aqueous cleavage of the Si-O bond of Si(OH)3-OB(OH)3⁻ (a cluster model of borosilicate glass) by water, microsolvated by 3 additional waters, in pure water, associative channel | PBE0-D3(BJ)/SMD//B3LYP-D4 (remark: this method missed its lab check; the change with temperature is unreliable) | log10 of the Eyring rate per bond in s⁻¹ (80 °C, in pure water) -2.9 | log10 of the Eyring rate per bond in s⁻¹ (160 °C, in pure water) -2.0
clean Si(001)-2×1, reaction NH3(g) → NH2* + H* (dissociative adsorption) at facing atoms of two dimer rows (bare Si and bare Si), 2.36 nm² cell | HSE06-D3(BJ)//r²SCAN+rVV10 (remark: its k-points omit Γ, so the gap may be too wide) | calculated gap of the thin slab with its surface states (before the step) 0.94 eV | highest occupied level of the slab (before the step, relative to vacuum) -5.49 eV | lowest unoccupied level of the slab (before the step, relative to vacuum) -4.55 eV
vacancy-compensated Ca-doped Pca2₁ Hf₀.₅Zr₀.₅O₂, Ca on 6.25% of cation sites and vacancies on 3.12% of O sites, unstressed, disorder represented by a single Hf₁₅Zr₁₅Ca₂O₆₂ quasirandom cell | LDA (remark: not checked against measurements) | mean optical permittivity 5.18
monoclinic ZrO2 [P21/c], As on O's site, charge -1, on the O site with 3 Zr at 2.05 to 2.16 Å, atom: As with 5 Zr at 2.46 to 3.08 Å and 8 O at 2.75 to 3.11 Å, part of the defect | r²SCAN ΔSCF (remark: such values missed their lab check) | core-level As 3d binding-energy shift (relative to As on Zr's site at charge +1) -6.31 eV | initial-state part of the As 3d shift (relative to As on Zr's site at charge +1) -6.04 eV | final-state (screening) part of the As 3d shift (relative to As on Zr's site at charge +1) -0.27 eV
β-Si3N4(0001) with 6.0 OH and 6.0 NH per nm², carrying the product of Ru(dmbd)(CO)3 → Ru(dmbd)(CO)2* + CO, reaction Ru(dmbd)(CO)2* + H2 → RuH(CO)2(dmbd·H)*, 1.50 nm² supercell, gas pressure 10 Pa | transition-state theory on ωB97M-V//r²SCAN+rVV10 (remark: not checked against measurements; a lower path may exist; the saddle may be that of another motion; the slab has a lower form) | log10 of the rate constant of the reaction from the adsorbed state in s⁻¹ (250 °C) 5.3
elementary step MoCl₄* → MoCl₃* + Cl* on NH-covered Mo(110) with 7.1 preadsorbed NH per nm², surface cell area 1.12 nm² | harmonic transition-state theory on optB88-vdW//rev-vdW-DF2 (remark: the same calculation in rev-vdW-DF2 missed its lab check on clean surfaces' barriers; the layer rearranges into a higher form than its reference, and a lower one may exist; it may split as it lands; the layer has a lower arrangement that the search missed; the barrier may be far too high, as the path may not begin at the reactant's lowest pose; the search may have missed a lower arrangement of the layer; may be too fast, as any rise to the separated fragments isn't counted) | log10 of the forward rate constant in s⁻¹ (200 °C) 7.8 | log10 of the forward rate constant in s⁻¹ (300 °C) 8.6 | log10 of the forward rate constant in s⁻¹ (400 °C) 9.3
zinc-blende gallium(III) antimonide, P at an interstitial site (Pᵢ) | DD-RSH-CAM (remark: an unsure finite-size correction; not converged with the cell's size; a lower state may be missing; a charge may not be stable; this method missed its lab check on levels) | emission width at 300 K (electron capture at charge 0) 0.24 eV
oxygen vacancy near the a-SiO₂/a-InGaZnO₄ interface (model 2), 1.8 Å into the amorphous SiO2 from interface 2, total charge 0, reaction: the O vacancy + H2 → 2 H on its cations | r²SCAN + transition-state theory with a kT/h prefactor (remark: one path at one site in one model; not checked against measurements) | log10 of the zero-point-corrected forward rate per second (at 125 °C) -8.7 | log10 of the zero-point-corrected forward rate per second (at 400 °C) 0.4 | log10 of the zero-point-corrected reverse rate per second (at 125 °C) -10.5 | log10 of the zero-point-corrected reverse rate per second (at 400 °C) -0.7
perovskite polymorph of CaTiO₃, (001) film clamped to the lattice of SrVO3, space group P21/m, pseudocubic axes a ≤ b, single domain at 0 K and fixed strain | r²SCAN+rVV10 with PBEsol's Born charges and ε∞ (remark: this method missed its lab check; functionals disagree over twofold along one direction; r2SCAN+rVV10 overestimates undoped CaTiO3's permittivity) | lowest principal static permittivity 367 | middle principal static permittivity 840 | highest principal static permittivity 1160
vacancy-compensated Sn-doped Zn₀.₆₇Mg₀.₃₃O in the layered hexagonal phase, kept flat, with 2.08% Sn and 2.08% vacancies per cation site, unstressed, disorder represented by a single Zn₃₀Mg₁₆SnO₄₈ quasirandom cell | PBEsol (remark: not checked against measurements) | energy relative to the wurtzite phase 25.2 meV per formula unit
(011̄2) InF₃, reaction In* + 3 F* + 3 H(Me2amd)(g) → In vacancy + In(Me2amd)3(g) + 3 HF(g) (Me2amd = N,N'-dimethylacetamidinate) at a top In atom (originally bonded to 6 F), 1.17 nm² surface cell | RPBE//r²SCAN+rVV10 (remark: r2SCAN+rVV10 missed its lab check on which materials etch) | overall reaction energy per atom removed 3.54 eV
unsupported 5-cation-layer (111) slab cleaved from ferroelectric o-HfO₂ (Pca21), c as the polar axis, uptake of 3 H₂O per surface in a 45 Å² cell | one-shot HSE06 on r²SCAN+rVV10 orbitals and geometries (remark: not checked against measurements; sensitive to the arrangement of H) | change in ionisation energy from the bare film (from the bulk band edge, mean of both faces) -0.83 eV
the Ca adatom on Si-terminated R-3m CaSi2(0001), ideal cut, lowest-energy termination | r2SCAN (remark: not checked against measurements; this ideal face wouldn't be stable in equilibrium) | Vineyard attempt frequency 3.5 THz | magnitude of the saddle's imaginary frequency 2.7 THz
amorphous SiO₂ surface with an OH density of 4.1 nm⁻², reaction O-H* + InCp → O-In* + CpH (InCp = (cyclopentadienyl)indium) at a full inhibitor layer of (dimethylamino)trimethylsilane (bound by SiMe3(NMe2) + H* → SiC3H9* + C2H7N; 2.8 per nm²), 1.45 nm² supercell | ωB97M-V//r²SCAN+rVV10 (remark: not checked against measurements; one patch of a glass that a learned potential made; the slab has a lower form) | transition-state energy (relative to the separated reactants) 1.12 eV | activation barrier (from the adsorbed state) 1.64 eV | shift of the transition-state energy by the inhibitor (inhibited less uninhibited surface, each at its best site) 0.97 eV | reaction energy (from the separated reactants to the adsorbed products) -0.28 eV | reaction energy (from the separated reactants to the separated products) 0.03 eV
wurtzite Zn₀.₆₇Mg₀.₃₃O doped with Zr (4.17% of cation sites), charge-compensated by cation vacancies (4.17% of cation sites), unstressed, disorder represented by a single Zn₂₈Mg₁₆Zr₂O₄₈ quasirandom cell | PBEsol (remark: not checked against measurements) | static permittivity perpendicular to c (at fixed strain) 7.93 | static permittivity along c (at fixed strain) 12.04
RuO₄(g) + 4 H₂(g) → Ru(s) + 4 H₂O(g) | optB88-vdW//rev-vdW-DF2 (remark: this method missed its lab check, putting depositions too far uphill) | electronic reaction energy -6.09 eV | reaction free energy with each gas at 1 bar (200 °C) -5.13 eV | reaction free energy with each gas at 1 bar (300 °C) -5.08 eV | reaction free energy with each gas at 1 bar (400 °C) -5.02 eV
amorphous TiO₂ surface with an OH density of 4.1 nm⁻², reaction O-H* + Hf(NMe2)4 → O-Hf(NMe2)3* + HNMe2 (Hf(NMe2)4 = tetrakis(dimethylamido)hafnium), 1.46 nm² supercell | r²SCAN+rVV10 (remark: one patch of a glass that a learned potential made) | Bader charge of the reacting O atom at the transition state -1.23 e | Bader charge of the reacting H atom at the transition state 0.62 e | Bader charge of the reacting Hf atom at the transition state 2.49 e | Bader charge of the reacting N atom at the transition state -1.25 e
bare a-InGaZnO₄, surface Zn atom (bonded to H and 3 O; 1.4 Å below the adsorbate-free surface's top heavy atom) beside reacted SiH3(NiPr2) (split into C6H16NSi (on Ga and O) and H (on Zn)), 0.86 nm⁻² coverage | r²SCAN ΔSCF on r²SCAN+rVV10 geometries (remark: its lab check passed, but had no case like this; one small patch, and a learned potential made the glass; other products may be lower) | core-level Zn 2p3/2 binding-energy shift (relative to the substrate's own line) -0.22 eV | initial-state part of the Zn 2p3/2 shift (relative to the substrate's own line) -0.02 eV | final-state (screening) part of the Zn 2p3/2 shift (relative to the substrate's own line) -0.20 eV
In-Ga-Zn oxide (amorphous, 2:1:1 metal atomic ratio), O atom (bonded to 1 In and 2 Ga; 3.49 Å from the defect) at an O vacancy (charge +2; the missing O was bonded to 1 In and 2 Ga; nearest metals In at 2.1 Å, Ga at 2.6 Å, Ga at 2.7 Å, Zn at 3.2 Å and In at 3.3 Å) | r2SCAN (remark: not checked against measurements; a learned potential made the glass; without the cell's charged background, about 0.2 eV higher per unit of positive charge; with the core hole its sign may differ) | initial-state O 1s binding-energy shift (relative to its element's mean in the defect-free film) 0.15 eV | initial-state O 1s binding-energy shift (relative to the same atom without the defect) 0.01 eV
ion-pair production in the gas phase (e + GeH₃(OH) → GeH₂(OH)⁺ + H⁻ + e) | B2GP-PLYP-D3(BJ)//ωB97X-D3(BJ) (remark: not checked against measurements) | thermochemical threshold energy at 0 K 10.41 eV
protolytic elimination of HCl from TiCl₄ + CH₃OH to form Ti(CH₃O)Cl₃ in the gas phase | transition-state theory with Eckart tunneling on CCSD(T)//ωB97X-D3(BJ) (remark: the same calculation in ωB97M-V missed its lab check on rates; its basis overbinds saddles with such heavy atoms, so the barrier is probably too low) | log10 of the rate constant in cm³ molecule⁻¹ s⁻¹ (100 °C, high-pressure limit) -16.6 | log10 of the rate constant in cm³ molecule⁻¹ s⁻¹ (200 °C, high-pressure limit) -16.0 | log10 of the rate constant in cm³ molecule⁻¹ s⁻¹ (300 °C, high-pressure limit) -15.5 | log10 of the rate constant in cm³ molecule⁻¹ s⁻¹ (400 °C, high-pressure limit) -15.1
TiO₂:La (rutile, 2 La_Ti + 1 V_O in 12 f.u.), energetically most favorable arrangement found, no external stress, P1 space group, axes of the rutile parent cell with a ≤ b, single-domain fixed-cell response at 0 K | r²SCAN+rVV10 with PBEsol's Born charges and ε∞ (remark: this method missed its lab check; the rutile cell is probably only metastable; the rutile cell is partly reconstructed; the rutile cell can't hold a distortion that may lower it; the cell is polar, so this may be a frozen ferroelectric's response; undoped rutile TiO2 comes out much too soft) | permittivity between fields of ±1 MV/cm (along b) 63.2 | polarization induced by 1 MV/cm (along b, in the stiffer sense) 5.34 μC/cm² | energy density stored at 1 MV/cm (along b, in the stiffer sense) 2.62 J/cm³ | polarization induced by 1 MV/cm (along b, in the softer sense) 5.67 μC/cm² | energy density stored at 1 MV/cm (along b, in the softer sense) 2.82 J/cm³
sapphire (aluminium oxide), defect pair of a Hf-on-Al substitution and H at an interstitial site (Hf(Al)–Hᵢ), charge 0, C3 symmetry, local vibrational mode: the highest of 2, mainly a stretch of Hf-H | RPBE at r²SCAN's lattice | harmonic wavenumber 2330 cm-1
Ta(NH₂)Br₅* dissociation to Ta(NH₂)Br₄* + Br* over ε-TaN(101̄1) with N termination | RPBE//rev-vdW-DF2 (remark: no saddle, as the path falls straight to the products; a reactant or product has no intact minimum; further bonds break past the saddle) | energy of the proposed path's top above the adsorbed reactant 0.02 eV